First-principles data

| formula | symmetry | system | theory | remark | result |
|---|---|---|---|---|---|
| NbCrSi(10-10) surface | P-62m | 5.7 Å film | r2SCAN | - | DOS within ~0.2 eV of E_F 0.613 states/eV per atom; spin polarization near the Fermi level -38.70 %; largest atomic spin magnetic moment 2.775 Bohr magnetons |
| YCo2Zn | R3m | (11-20) surface, 4.0 Å film | PBEsol+SOC | - | DOS within ~0.2 eV of E_F 1.065 states/eV per atom; largest atomic spin magnetic moment 1.149 Bohr magnetons; largest magnitude of the atomic orbital moment μ_L 0.066 Bohr magnetons |
| La3Au4Sn2(010) surface | C2/m | 9.4 Å film | PBEsol | - | DOS within ~0.2 eV of E_F 0.583 states/eV per atom |
| CaNiIn2(001) surface | Cmcm | 3.8 Å film | PBEsol | - | DOS within ~0.2 eV of E_F 1.127 states/eV per atom |
| MgSc2N(10-10) surface | P6_3/mmc | 8.3 Å film | LDA | - | DOS within ~0.2 eV of E_F 0.952 states/eV per atom |
| Ta8Co(110) surface | I4/mmm | 13.5 Å film | optB88-vdW | - | DOS within ~0.2 eV of E_F 0.944 states/eV per atom |
| Sr2Cu(101) surface | I4/mcm | 12.9 Å film | rev-vdW-DF2 | - | DOS within ~0.2 eV of E_F 0.735 states/eV per atom |
| Ni2AgAl3(110) surface | P4/mmm | 8.1 Å film | LDA | - | DOS within ~0.2 eV of E_F 0.460 states/eV per atom |
| VSn2(0001) surface | P6_222 | 7.3 Å film | HSE06 | - | DOS within ~0.2 eV of E_F 0.392 states/eV per atom; spin polarization near the Fermi level -38.20 %; largest atomic spin magnetic moment 2.739 Bohr magnetons |
| NbWSSe3 | Pmn21 | sheet, 1 layer | LDA | - | DOS within ~0.2 eV of E_F 0.473 states/eV per atom |
| ZrPd2In | - | (110) film, about 7 Å thick, with Ga for the outermost In | r2SCAN | doubtful | DOS within ~0.2 eV of E_F 0.637 states/eV per atom |
| TaMoS3Se | Pmc2_1 | 2D sheet, 1 layer | HSE06+D3(BJ) | - | DOS within ~0.2 eV of E_F 0.268 states/eV per atom |